* Al2CuCo3 (space group P4mm), neutral vacancy on the Al sublattice (next to 4 Al, 6 Co and 4 Cu), 24-atom cell: HSE06 (remark: doubtful: the run may have ended in a false, metastable or unconverged electronic or spin state) density of states within about 0.4 eV of the Fermi energy 0.217 states/eV per atom, spin polarization around the Fermi energy 4.96 %, total spin moment per cell 20.22 μ_B
* V4CaO10 (space group Pm), Zr-on-vanadium substitution (site 1 of 4), 1 in 8: HSE06 density of states within about 0.4 eV of the Fermi energy 0.023 states/eV per atom, maximum local spin moment 0.767 μ_B
* Sc5As4Se (space group C2/m), Sb-on-As substitution (site 2 of 2), 1 in 12: AM05 density of states within about 0.4 eV of the Fermi energy 0.244 states/eV per atom
* Ba2CuGa3Ge4 (space group P-4m2): r2SCAN density of states within about 0.4 eV of the Fermi energy 0.299 states/eV per atom
* RuTaK2O6 (space group Fm-3m), Nb-on-Ta substitution, 1 in 4: TM (remark: not the ground state; doubtful) density of states within about 0.4 eV of the Fermi energy 0.327 states/eV per atom, spin polarization around the Fermi energy 7.12 %, total spin moment per cell 2.606 μ_B, maximum local spin moment 1.465 μ_B
* W3TaSe6Te2 (space group P3m1), Cl-on-Se substitution (site 6 of 6), 1 in 18: HSE06+D3(BJ) (remark: doubtful) density of states within about 0.4 eV of the Fermi energy 0.289 states/eV per atom
* Ti4LaCa3O12 (space group Pm), Sc-on-Ti substitution (site 2 of 2), 1 in 8: r2SCAN density of states within about 0.4 eV of the Fermi energy 0.148 states/eV per atom
* Ca9Bi3N2 (space group P-3m1), neutral Ca vacancy (13-fold site), 28-atom cell: SCAN+rVV10 density of states within about 0.4 eV of the Fermi energy 0.138 states/eV per atom
* Ni2ZrSi2 (space group I4/mmm), Zn-on-Si substitution, 1 in 10: r2SCAN density of states within about 0.4 eV of the Fermi energy 0.616 states/eV per atom
* Sn3Lu5O (space group Fmmm): SOGGA density of states within about 0.4 eV of the Fermi energy 0.580 states/eV per atom
* GaZn2La3 (space group P4/mmm), Li-on-Zn substitution, 1 in 8: MGGAC density of states within about 0.4 eV of the Fermi energy 0.863 states/eV per atom
* SnZnCrSe4 (space group Imma), Sb substituting for Sn, 1 in 4: r2SCAN+rVV10 density of states within about 0.4 eV of the Fermi energy 0.321 states/eV per atom, spin polarization around the Fermi energy 35.39 %, total spin moment per cell 12.11 μ_B, maximum local spin moment 3.219 μ_B